First-principles data

cubic RhSn2 in Fm-3m, -1% isotropic strain within the (001) plane / N12 / calculated band gap Eg 0.0 eV [experimental value: unstrained RhSn2 (C16, I4/mcm): band gap = 0 eV (a metal, no gap)]
ScPdCuSn in F-43m / PBEsol / calculated band gap Eg 0.0 eV
cubic MgCd3O4 in P-43m, uniaxially strained by +1.5% along [110], zero transverse strain / PBEsol (remark: without LO-TO splitting) / ω_max(Γ) 480 cm^-1
monoclinic Li4Sr3SnGeN6 in Cm / HSE06 (remark: doubtful: the cell and its end members may not have kept one structure) / energy relative to the composition-weighted average of Li4Sr3Ge2N6 and Li4Sr3Sn2N6 in their C2/m forms 5.023 meV per atom
tetragonal Y3AuCu2 in P4/mmm / HSE12 / calculated band gap Eg 0.0 eV
rhombohedral Zr2VAl3 in R-3m, +1.2% [0001] uniaxial strain / MS2 / total magnetic moment per atom 0.2 μB per atom
rhombohedral Ga4P3As in R3m / rev-vdW-DF2 / calculated band gap Eg 1.1 eV [experimental value: GaP0.75As0.25 (alloy, F-43m): band gap = 2.12 eV (300 K, indirect, single-crystal epitaxial film, optical measurement)]
tetragonal IrSn2 in I4/mcm / HSE12 / mean density of states in a window of roughly ±0.2 eV centred on EF 0.211 states/eV per atom / total energy with respect to the Fm-3m structure 76.19 meV per atom
rhombohedral NiVF6 in R-3 / r²SCAN (remark: not the ground state) / V/N 12 Å³ per atom
AlAsSiS in P3m1 / GAM / average electronic part of the relative permittivity 7.202 / directionally averaged long-wavelength refractive index 2.684 / Δn (ne − no) -0.578
YAlSn in P-6m2 / vdW-DF3-opt1 / formation energy from the elements -0.5 eV/atom
Mo4GaC2As in P-6m2 / PBEsol / bulk resistivity at room temperature 43 μΩ-cm